DFT results

With DFT (r2SCAN), we obtain for LuNbO₄ in P2/c a mass per unit volume of 7.766 g cm⁻³, a mean nearest-neighbour (NN) spacing of 1.961 angstrom, an a of 5.057 angstrom, a b-axis length of 5.362 angstrom, a length of lattice vector c of 5.257 angstrom and a β angle of the conventional unit cell of 95.28 °.

With DFT (PBE), we obtain for CdMgHg₂STe₃ in Pm a mass per unit volume of 5.938 g cm⁻³, a mean nearest-neighbour (NN) spacing of 2.698 angstrom, an a of 6.384 angstrom, a b-axis length of 4.575 angstrom, a length of lattice vector c of 9.124 angstrom and a β angle of the conventional unit cell of 90.14 °.

With DFT (PBE), we obtain for SnSiGeC in Imm2 a mass per unit volume of 5.217 g cm⁻³, a mean nearest-neighbour (NN) spacing of 2.015 angstrom, an a of 3.151 angstrom, a b-axis length of 11.83 angstrom, a length of lattice vector c of 7.908 angstrom and a Ge–neighbour distance averaged over the 4 closest atoms of 2.593 angstrom.

Calculations on LiSc in P4/mmm with DFT (PBEsol) yield a mass per unit volume of 2.020 g cm⁻³, a mean nearest-neighbour (NN) spacing of 2.957 angstrom, a Sc–neighbour distance averaged over the 12 closest atoms of 3.128 angstrom and a Li–neighbour distance averaged over the 12 closest atoms of 3.128 angstrom.